DFT results

## aqueous [NbO(C2HO4)(C2O4)(H2O)2], distorted pentagonal bipyramidal, singlet, ligand bound by 4 carboxyl O, protonated at carboxyl O; ligand, in any protonation state: oxalate
ωB97M-V/SMD//B3LYP-D4 with no outer waters results
smallest Wiberg index between niobium and a coordinated carboxyl oxygen: 0.19
highest Wiberg bond index for coordination of the ligand's carboxyl oxygen to niobium: 0.55
WBI for the terminal Nb–oxo bond: 1.99
lowest Nb–OH2 Wiberg bond index: 0.33
maximum niobium–water bond order (Wiberg): 0.37